Calculated properties

ReDy$_2$B$_6$ (space group Pbam) by r2SCAN meta-GGA -> absorption of a small sphere in water (400 to 700 nm) 10 μm²/μm³, absorption of a small sphere in water (700 to 1350 nm) 5.8 μm²/μm³